Computed values

We ran PET-OMat-S (machine-learned potential) on Ag9Au (P4/mmm) and found that its polycrystalline shear modulus in the Voigt-Reuss-Hill approximation is 21.63 GPa, its polycrystalline Young's modulus (Hill) is 60.14 GPa, its elastic stiffness constant C11 is 126.6 GPa, its elastic stiffness constant C12 is 62.26 GPa, its elastic stiffness constant C13 is 84.53 GPa and its elastic stiffness constant C33 is 107.0 GPa.

We ran PET-OMAD-S (machine-learned potential) on CsCuS (P63/mmc) and found that its polycrystalline shear modulus in the Voigt-Reuss-Hill approximation is 29.61 GPa, its polycrystalline Young's modulus (Hill) is 72.88 GPa, its elastic stiffness constant C11 is 105.2 GPa, its elastic stiffness constant C12 is 32.30 GPa, its elastic stiffness constant C13 is 18.78 GPa and its elastic stiffness constant C33 is 68.30 GPa.

We ran MACE-MPA-0 (machine-learned potential) on YPdAg₄ (#160) and found that its polycrystalline shear modulus in the Voigt-Reuss-Hill approximation is 33.28 GPa, its polycrystalline Young's modulus (Hill) is 88.95 GPa, its elastic stiffness constant C11 is 140.8 GPa, its elastic stiffness constant C12 is 73.71 GPa, its elastic stiffness constant C13 is 61.03 GPa and its elastic stiffness constant C33 is 142.2 GPa.

We ran GGA-PBEsol on Cd₄Bi₆O₁₃ (#38) and found that its polycrystalline shear modulus in the Voigt-Reuss-Hill approximation is 21.09 GPa, its polycrystalline Young's modulus (Hill) is 57.43 GPa, its Poisson's ratio (Voigt–Reuss–Hill average) is 0.362, its polycrystalline P-wave velocity is 3.320 km s⁻¹ and its transverse wave speed c_T in a polycrystalline solid is 1.544 km s⁻¹.

When BeHg₂S₃ (#44) is calculated with PET-OMat-S (machine-learned potential), the polycrystalline shear modulus in the Voigt-Reuss-Hill approximation is 24.00 GPa, the polycrystalline Young's modulus (Hill) is 63.45 GPa, the Poisson's ratio (Voigt–Reuss–Hill average) is 0.322, the polycrystalline P-wave velocity is 3.784 km s⁻¹, the transverse wave speed c_T in a polycrystalline solid is 1.939 km s⁻¹ and the elastic-constant Debye temperature T_D is 230.9 K.

We ran GGA-PBEsol on Ba2Zn2PSbF2 (P4mm) and found that its polycrystalline shear modulus in the Voigt-Reuss-Hill approximation is 26.03 GPa, its polycrystalline Young's modulus (Hill) is 67.19 GPa, its elastic stiffness constant C11 is 100.3 GPa, its elastic stiffness constant C12 is 32.45 GPa, its elastic stiffness constant C13 is 38.29 GPa and its elastic stiffness constant C33 is 68.40 GPa.

When In₅P₄As (#119) is calculated with PET-OMAD-S+D3(BJ) (machine-learned potential), the polycrystalline shear modulus in the Voigt-Reuss-Hill approximation is 29.48 GPa, the polycrystalline Young's modulus (Hill) is 77.12 GPa, the elastic stiffness constant C11 is 113.5 GPa, the elastic stiffness constant C12 is 32.68 GPa, the elastic stiffness constant C13 is 54.71 GPa and the elastic stiffness constant C33 is 91.83 GPa.

We ran SevenNet-l3i5+D3(BJ) (machine-learned potential) on KRbIn₂As₂O (#8) and found that its polycrystalline shear modulus in the Voigt-Reuss-Hill approximation is 12.00 GPa, its polycrystalline Young's modulus (Hill) is 30.75 GPa, its maximum phonon frequency at Γ (simulation cell) is 520.9 cm^-1, its alloy formation enthalpy from the C2/m parent compounds Rb₂In₂As₂O and K₂In₂As₂O is -0.784 meV per atom, its Poisson's ratio (Voigt–Reuss–Hill average) is 0.282 and its polycrystalline P-wave velocity is 2.906 km s⁻¹.

When Rb₂NaKH₄ (#65) is calculated with BEEF-vdW, the polycrystalline shear modulus in the Voigt-Reuss-Hill approximation is 7.42 GPa, the polycrystalline Young's modulus (Hill) is 18.39 GPa, the Poisson's ratio (Voigt–Reuss–Hill average) is 0.240, the polycrystalline P-wave velocity is 3.266 km s⁻¹ and the transverse wave speed c_T in a polycrystalline solid is 1.911 km s⁻¹.

We ran PET-OMat-S (machine-learned potential) on Zn₅HgS₂Te₄ (#156) and found that its polycrystalline shear modulus in the Voigt-Reuss-Hill approximation is 19.19 GPa, its polycrystalline Young's modulus (Hill) is 50.38 GPa, its elastic stiffness constant C11 is 66.82 GPa, its elastic stiffness constant C12 is 32.73 GPa, its elastic stiffness constant C13 is 28.53 GPa and its elastic stiffness constant C33 is 92.51 GPa.

We ran HSE on Pt₃Cu₂ (#166) and found that its polycrystalline shear modulus in the Voigt-Reuss-Hill approximation is 77.92 GPa, its polycrystalline Young's modulus (Hill) is 208.7 GPa, its elastic stiffness constant C11 is 398.3 GPa, its elastic stiffness constant C12 is 150.5 GPa, its elastic stiffness constant C13 is 143.2 GPa and its elastic stiffness constant C33 is 297.3 GPa.

We ran MACE-MPA-0 (machine-learned potential) on AuCdGaTe3 (Cm) and found that its polycrystalline shear modulus in the Voigt-Reuss-Hill approximation is 12.46 GPa, its polycrystalline Young's modulus (Hill) is 33.82 GPa, its Poisson's ratio (Voigt–Reuss–Hill average) is 0.357, its polycrystalline P-wave velocity is 2.968 km s⁻¹, its transverse wave speed c_T in a polycrystalline solid is 1.398 km s⁻¹ and its elastic-constant Debye temperature T_D is 145.9 K.